We ran DFT-LDA on TiN (+1.5% uniaxial deformation along [111]) and found that its lowest optical phonon at the zone centre (negative if imaginary) is 539.8 cm⁻¹.
When ordered In0.875Al0.125N in Cm is calculated with MACE-MPA-0+D3(BJ) (machine-learned potential), the lowest optical phonon at the zone centre (negative if imaginary) is 82.89 cm⁻¹.